DFT results

Calculations on Na2MnSnCl6 (R3) with r²SCAN+U+rVV10 yield an electron effective mass of 3.00 electron masses.
Calculations on Fr2NiI5 (No. 107) with r²SCAN+U+rVV10 yield a nearest neighbours (Ni–I) of 2.64 Å and a nearest neighbours (Fr–I) of 3.97 Å.